DFT results

HSE06 hybrid DFT predicts that Mg7Cu2O9 (023) [P-1] (Mg7Cu2O9-terminated, with Mg7Cu2O9 beneath, from the bulk band edges) has an ionization potential (IP) of 5.4 eV. HSE06 hybrid DFT predicts that GaNaK2P2 (011) [Ibam] (P-terminated, with K beneath, from the bulk band edges) has an ionization potential (IP) of 4.2 eV. r2SCAN meta-GGA gives AlIn2N3 (310) [Cmc21] (N-terminated, with In beneath, from the bulk band edges) an ionization potential (IP) of 5.7 eV. r2SCAN meta-GGA gives ScGdS3 (001) [Pnma] (terminated by 2 S, with S beneath, from the bulk band edges) an ionization potential (IP) of 6.0 eV. HSE06 hybrid DFT gives the (110) surface of AgMg2GaSe4 [I-42m] (ending in AgGaSe2 over Se, from the bulk band edges) an ionization potential (IP) of 6.6 eV. r2SCAN meta-GGA gives calcium titanate-type magnesium aluminate (001) (terminated by a half layer of O, with Al beneath, from the bulk band edges) an ionization potential (IP) of 7.6 eV. r2SCAN meta-GGA predicts that the (001) surface of Sr2RuO5 [Pnma] (ending in Sr over O, from the bulk band edges) has an ionization potential (IP) of 3.5 eV. HSE06 hybrid DFT gives SnBi12O20 (110) [I23] (terminated by a half layer of Bi, with 3 O beneath, from the bulk band edges) an ionization potential (IP) of 6.2 eV. HSE06 hybrid DFT predicts that AlSr2BaO4F (112) [I4/mcm] (terminated by a half layer of Ba2Sr2O2, with 2 O beneath, from the bulk band edges) has an ionization potential (IP) of 3.5 eV. r2SCAN+rVV10 predicts that the (001) surface of VTe [P4/nmm] (ending in Te over 2 V, from the bulk band edges) has an ionization potential (IP) of 4.6 eV. HSE06 hybrid DFT predicts that CrGaTeO6 (100) [P42nm] (terminated by 3 O, with GaCrTe beneath, from the bulk band edges) has an ionization potential (IP) of 9.0 eV. r2SCAN meta-GGA predicts that calcium pyrovanadate (010) [C2/m] (Ca-terminated, with 2 O beneath, from the bulk band edges) has an ionization potential (IP) of 6.0 eV. HSE06 hybrid DFT predicts that Bi2Si2O7 (010) [C2/m] (Bi-terminated, with 2 O beneath, from the bulk band edges) has an ionization potential (IP) of 6.0 eV. HSE06 hybrid DFT gives RuCoSrO6 (11-22) [P312] (O-terminated, with 2 O beneath, from the bulk band edges) an ionization potential (IP) of 7.1 eV. HSE06 hybrid DFT predicts that UNd3O6Cl3 (11-20) [P63/m] (Cl-terminated, with Cl, a half layer of Nd, 2 O and Nd beneath, from the bulk band edges) (remark: 4f levels left out) has an ionization potential (IP) of 6.8 eV. r2SCAN+rVV10 gives bismuth disulfide (001) [P21] (Bi-terminated, with S beneath, from the bulk band edges) an ionization potential (IP) of 5.1 eV. r2SCAN meta-GGA gives the (110) surface of omeiite (OsAs2) [Pnnm] (ending in As over As and 2 Os, from the bulk band edges) an ionization potential (IP) of 5.5 eV. HSE06 hybrid DFT gives the (021) surface of MnF5 [Pnma] (ending in half a plane of F over F, 2 F, Mn, 2 F, half a plane of F and F, from the bulk band edges) (remark: The electron affinity lies outside the usual range, so it may be wrong) an ionization potential (IP) of 11.4 eV. HSE06 hybrid DFT gives chromium pentafluoride (010) [Pbcm] (terminated by 2 F, with F and Cr beneath, from the bulk band edges) an ionization potential (IP) of 11.0 eV. r2SCAN+rVV10 gives ordered Hg0.5Zn0.5Te (100) [Pmc21] (HgTe-terminated, with ZnTe beneath, from the bulk band edges) an ionization potential (IP) of 5.0 eV. HSE06 hybrid DFT predicts that AgBiFe2O8 (111) [P1] (O-terminated, with FeO beneath, from the bulk band edges) has an ionization potential (IP) of 6.5 eV. r2SCAN meta-GGA gives melilite-type Be2Y2GeO7 (201) (terminated by a half layer of O, with a half layer of O and O beneath, from the bulk band edges) an ionization potential (IP) of 7.0 eV. r2SCAN meta-GGA gives cubic sodium aluminum hexahydride (100) (NaAlH4-terminated, with H beneath, from the bulk band edges) an ionization potential (IP) of 4.1 eV. r2SCAN+U predicts that CrCsP2O7 (110) [P21/c] (O-terminated, with CsO and Cs beneath, from the bulk band edges) has an ionization potential (IP) of 6.0 eV.